First-principles data

compound	system	theory	remark	result
SiO2-on-Si3N4 structure	O atom (bonded to 1 Si at 1.62 Å and 1 As at 1.90 Å with an angle of 119°; bonded to the added As; 0.8 Å into the amorphous Si3N4 from the interface) at a Si dangling bond (backed by two N and one O) with As in place of the Si (charge -2; at the interface) in a stack	r2SCAN ΔSCF on HSE06 geometries	atoms' shifts narrowly missed their lab check; one small model of the interface	XPS binding-energy shift of O 1s from the same atom's defect-free value -2.62 eV
(001)-oriented anatase TiO2 after surface hydroxylation (4.7 × 10¹⁴ terminal OH groups/cm²)	O atom (bonded to P, and to Ti of the surface) of intact adsorbed BuPO3H2, surface coverage 0.78 nm⁻²	r2SCAN ΔSCF on r2SCAN+rVV10 geometries	not checked against measurements; the real surface's full reconstruction is left out	core-level O 1s binding-energy shift (relative to O bonded to P in gaseous BuPO3H2) 0.30 eV; initial-state part of the O 1s shift (relative to O bonded to P in gaseous BuPO3H2) 2.06 eV; final-state (screening) part of the O 1s shift (relative to O bonded to P in gaseous BuPO3H2) -1.76 eV
amorphous InGaO_x (In/Ga = 2/1)	O atom (neighbours Ga at 1.94 Å (which has 5 O), In at 2.13 Å (6 O), In at 2.23 Å (6 O), In at 2.27 Å (6 O)), defect-free, melt-quenched sample 3	LAK ΔSCF on r2SCAN geometries	not checked against measurements; a learned potential made the glass	O 1s XPS binding energy shift vs. the mean over O atoms in the defect-free film 0.30 eV
bare (0001)-oriented cobalt surface	O atom (in C11H10Co2O5; bonded to C; O-C 1.14 Å) of the adsorbed product of the step CCTBA → CO* + C11H10Co2O5* (CCTBA dissociates at its Co-C bond), surface coverage 1.19 nm⁻²	r2SCAN ΔSCF on r2SCAN+rVV10 geometries	not checked against measurements; the product may have lower forms; a charge-transfer final state, so the main line may lie higher	ΔEB(O 1s) + Φ(adsorbate-free surface), relative to gaseous Co2(CO)6(HC≡CtBu), O bonded to C -1.84 eV; final-state (screening) part of the O 1s shift (relative to O bonded to C in gaseous CCTBA, after adding the adsorbate-free surface's work function) -2.01 eV